{"formula": "HfTi2Te6", "sg": "P-31m", "case": "+1.2% biaxial strain in the (0001) plane", "xc": "r2SCAN+D3(BJ)", "remark": "doubtful: the average over energy may be far from the value at the Fermi level itself, and can even change the other way", "N(E) within ~0.2 eV of E_F [states/eV per atom]": 0.404}
{"formula": "Ni9Pt2Ge", "sg": "P4/mmm, no. 123", "xc": "DFT (PBEsol)", "computed energy gap [eV]": 0.00}
{"formula": "Be3HgS4", "sg": "P-43m", "xc": "DFT (PBEsol)", "harmonic average of the effective mass of holes over crystal directions [m0]": 0.542, "Hill-averaged shear modulus G_H [GPa]": 39.90, "Young's modulus (Voigt–Reuss–Hill average) [GPa]": 103.7, "c11 [GPa]": 125.8, "c12 [GPa]": 65.95}
{"formula": "Lu2OS2", "sg": "P2_1/c, no. 14", "case": "at 2.5 GPa", "xc": "HSE06 hybrid DFT", "computed energy gap [eV]": 3.76}
{"formula": "Ru5PdGe3", "sg": "Amm2, no. 38", "case": "on the lattice of PdPt5Ge3", "xc": "SCAN+rVV10", "magnetic moment per atom [μB/atom]": 0.28}
{"formula": "Cu2La3O7", "sg": "I4/mmm, no. 139", "xc": "DFT (PBEsol)", "c33 [GPa]": 271.9, "c44 [GPa]": 71.67, "Poisson's ratio (Voigt–Reuss–Hill average)": 0.314, "polycrystalline longitudinal elastic wave velocity v_l [km/s]": 6.079, "shear sound speed (polycrystalline) [km/s]": 3.167, "elastic Debye temperature θ_D [K]": 457.1}
{"formula": "Hf3Se4Te2", "sg": "C2/m", "xc": "OFR2", "remark": "doubtful: the gap is so narrow that the bands may be crossed or inverted", "computed lowest direct band-gap energy E_dir [eV]": 0.395}
{"formula": "Ba2HfTaO6", "sg": "P4/mmm", "case": "-1% biaxial strain in the (110) plane", "xc": "BEEF-vdW", "N(E) within ~0.2 eV of E_F [states/eV per atom]": 0.255, "E(ε) − E(0) [meV/atom]": 3.365, "mean in-plane stress (negative in compression) [GPa]": -3.585}
{"formula": "Cu2AgCl4", "sg": "P-42m, no. 111", "case": "at 2 GPa", "xc": "r2SCAN meta-GGA", "mean atomic volume [Å³ per atom]": 21.8}
{"formula": "Pd6FeMg", "sg": "I4mm, no. 107", "xc": "PET-OMat-S (machine-learned potential)", "enthalpy of formation [eV atom⁻¹]": -0.29}
{"formula": "Mn3NbTi2", "sg": "P4/mmm, no. 123", "case": "-2.25% uniaxial strain along [001]", "xc": "PET-OMat-S (machine-learned potential)", "mean atomic volume [Å³ per atom]": 13.5}
{"formula": "BiFeO4", "sg": "I4_1/a, no. 88", "case": "at 6 GPa", "xc": "r2SCAN meta-GGA", "mean atomic volume [Å³ per atom]": 11.7}